Simulation summary

We ran r²SCAN on LaCuON [P4/nmm] and found that its number of 5d electrons per lanthanum atom in filled states is 1.3, its occupied La 5d band center relative to the Fermi level is -4.23 eV, its number of 4f electrons per lanthanum atom in filled states is 0.2, its occupied La 4f band center relative to the Fermi level is -3.40 eV, its number of 3d electrons per copper atom in filled states is 9.4 and its occupied Cu 3d band center relative to the Fermi level is -3.23 eV.
When Hf3Zr2TaN6 [C2/m] is calculated with r²SCAN, the number of 2p electrons per nitrogen atom in filled states is 4.1 and the occupied N 2p band center relative to the Fermi level is -5.89 eV.